Calculated properties

We ran r2SCAN+rVV10 on monoclinic SrZn2Te3 (space group Cc, no. 9) and found that its crystal density is 5.25 g/cc, its decomposition energy (negative if stable) is 143 meV atom⁻¹ and its atomisation energy per atom is 3.03 eV per atom.